With transition-state theory on r²SCAN+rVV10, we obtain for the reaction MoH(C5H5)2* + H2 → MoH2(C5H5)* + CpH on Cu2O(100) with 5.6 bridging OH per nm² (a model of copper's native oxide), carrying the product of MoCp2H2 → MoH(C5H5)2* + H* (lateral cell area 1.43 nm², under 10 Pa of gas) (remark: not checked against measurements) a common logarithm of k<sub>des</sub> in s⁻¹ for the volatile product at 250 °C of 8.3 and a lg of the reactive collision probability at the surface at 250 °C of -21.3.
With transition-state theory on r²SCAN+rVV10, we obtain for the reaction Mo(cht)(CO)3 → Mo(cht)(CO)2* + CO* (and then CO leaves to the gas; Mo(cht)(CO)3 = tricarbonyl(cycloheptatriene)molybdenum) at a full inhibitor layer of acetylacetone (enol) (bound by Hacac → C5H7O2* + ½ H2; 3.4 per nm²), less one molecule per cell, on bare TiN(100) (1.78 nm² cell, gas at 10 Pa) (remark: not checked against measurements; a spectator ligand has slipped on or left its metal; with estimated vibrations) a common logarithm of k<sub>des</sub> in s⁻¹ for the volatile product at 250 °C of 6.8 and a lg of the reactive collision probability at the surface at 250 °C of -11.7.
With transition-state theory on rev-vdW-DF2//r²SCAN+rVV10, we obtain for the reaction O-H* + Ru(EtCp)2 → O-Ru(EtCp)* + EtCpH (Ru(EtCp)2 = bis(ethylcyclopentadienyl)ruthenium) at a full inhibitor layer of benzotriazole (bound by benzotriazole + OH* → C6H4N3* + H2O; 2.1 per nm²), less one molecule per cell, on amorphous SiO<sub>2</sub> surface bearing 4.1 OH groups per nm² (lateral cell area 1.45 nm², under 10 Pa of gas) (remark: not checked against measurements; one patch of a glass that a learned potential made; the reference layer relaxed to a lower form; the slab has a lower form; with estimated vibrations) a common logarithm of k<sub>des</sub> in s⁻¹ for the volatile product at 250 °C of 5.3 and a lg of the reactive collision probability at the surface at 250 °C of -14.4.
Calculations on the reaction Ru(acac)2* + H2 → RuH(acac)* + Hacac on amorphous MoO3 with 4.1 OH per nm² (a model of molybdenum's native oxide), carrying the product of O-H* + Ru(acac)3 → O-Ru(acac)2* + Hacac (lateral cell area 1.46 nm², under 10 Pa of gas) with transition-state theory on r²SCAN+rVV10 (remark: not checked against measurements; one patch of a glass that a learned potential made; the precursor's own reaction is doubtful) yield a common logarithm of k<sub>des</sub> in s⁻¹ for the volatile product at 250 °C of 0.1 and a lg of the reactive collision probability at the surface at 250 °C of -17.7.
With transition-state theory on r²SCAN+rVV10, we obtain for the reaction C3H7O* + H2O → iPrOH + OH* at a full inhibitor layer of isopropanol (bound by iPrOH → C3H7O* + ½ H2; 3.4 per nm²) on clean Cu(111) (lateral cell area 1.48 nm², under 10 Pa of gas) (remark: this method missed its lab check on layers' densities and losses) a common logarithm of k<sub>des</sub> in s⁻¹ for the volatile product at 250 °C of 9.7 and a lg of the reactive collision probability at the surface at 250 °C of -3.4.
Calculations on the reaction C8H17S* → C8H16 + SH* at a full inhibitor layer of 1-octanethiol (bound by OctSH → C8H17S* + ½ H2; 5.7 per nm²) on bare Ru(0001) (1.57 nm² cell) with transition-state theory on r²SCAN+rVV10 (remark: this method missed its lab check on layers' densities and losses; with estimated vibrations) yield a common logarithm of k<sub>des</sub> in s⁻¹ for the volatile product at 250 °C of 7.0.
With transition-state theory on ωB97M-V//r²SCAN+rVV10, we obtain for the reaction Cl* + Hf(NMe2)4 → NMe2* + HfCl(NMe2)3 (Hf(NMe2)4 = tetrakis(dimethylamido)hafnium) on β-Si<sub>3</sub>N<sub>4</sub>(0001) (surface coverage per nm²: 6.0 Cl, 6.0 NH) (lateral cell area 1.50 nm², under 10 Pa of gas) (remark: not checked against measurements) a common logarithm of k<sub>des</sub> in s⁻¹ for the volatile product at 250 °C of 12.6.
With transition-state theory on ωB97M-V//r²SCAN+rVV10, we obtain for the reaction Ge-H* + B2H6 → Ge-B2H5* + H2 on Ge(100)-(2×1) with H-Ge-Ge-H surface dimers (one H per dimer atom) (lateral cell area 1.28 nm², under 10 Pa of gas) (remark: not checked against measurements; other bonds change too) a common logarithm of k<sub>des</sub> in s⁻¹ for the volatile product at 250 °C of 12.2.
Calculations on the reaction [C5H13O2Si]* + Mo(CO)6 → [C5H13O2Si]Mo(CO)5* + CO at a full inhibitor layer of trimethoxy(propyl)silane (bound by Si(nPr)(OMe)3 → SiC5H13O2* + CH2O* + ½ H2; 2.0 per nm²) on bare Mo(110) (1.54 nm² cell, gas at 10 Pa) with transition-state theory on rev-vdW-DF2//r²SCAN+rVV10 (remark: not checked against measurements; with estimated vibrations) yield a common logarithm of k<sub>des</sub> in s⁻¹ for the volatile product at 250 °C of -0.1.
With transition-state theory on ωB97M-V//r²SCAN+rVV10, we obtain for the reaction [C4H10O3P]H* + Hf(NMe2)4 → [C4H10O3P]Hf(NMe2)3* + HNMe2 (Hf(NMe2)4 = tetrakis(dimethylamido)hafnium) at a full inhibitor layer of butylphosphonic acid (bound by BuPO3H2 + OH* → PC4H10O3* + H2O; 4.5 per nm²), less one molecule per cell, on hydroxylated m-ZrO<sub>2</sub>(-111) surface (4.5 bridging OH/nm²) (lateral cell area 1.33 nm², under 10 Pa of gas) (remark: not checked against measurements; a chelated product may be lower; the reference layer relaxed to a lower form; with estimated vibrations) a common logarithm of k<sub>des</sub> in s⁻¹ for the volatile product at 250 °C of 6.7.
Calculations on the reaction [C2H5O]* + MoCl5 → Cl* + [C2H5O]MoCl4 at a full inhibitor layer of ethanol (bound by EtOH → C2H5O* + H*; 5.1 per nm²) on bare TiSi<sub>2</sub> (C54) (001) (lateral cell area 1.57 nm², under 10 Pa of gas) with transition-state theory on optB88-vdW//r²SCAN+rVV10 (remark: not checked against measurements; the separated products may be too high; the slab has a lower form; with estimated vibrations) yield a common logarithm of k<sub>des</sub> in s⁻¹ for the volatile product at 400 °C of 12.5.
Calculations on the reaction C2H5O* + H2O → EtOH + OH* at a full inhibitor layer of ethanol (bound by EtOH + OH* → C2H5O* + H2O; 4.7 per nm²) on amorphous Ta<sub>2</sub>O<sub>5</sub> surface bearing 4.7 OH groups per nm² (lateral cell area 1.27 nm², under 10 Pa of gas) with transition-state theory on r²SCAN+rVV10 (remark: this method missed its lab check on layers' densities and losses; one patch of a glass that a learned potential made; the slab has a lower form) yield a common logarithm of k<sub>des</sub> in s⁻¹ for the volatile product at 250 °C of 12.5 and a lg of the reactive collision probability at the surface at 250 °C of -3.6.
With transition-state theory on optB88-vdW//r²SCAN+rVV10, we obtain for the reaction O-H* + SiH3(nBu) → O-SiH2(nBu)* + H2 (SiH3(nBu) = butylsilane) on amorphous HfO<sub>2</sub> surface bearing 6.7 OH groups per nm² (lateral cell area 1.19 nm², under 10 Pa of gas) (remark: not checked against measurements; one patch of a glass that a learned potential made) a common logarithm of k<sub>des</sub> in s⁻¹ for the volatile product at 250 °C of 13.0.